(010)-oriented Ga2NdNi surface (No. 65), Ga termination above Nd by DFT-r2SCAN => specific surface energy 1.55 J/m²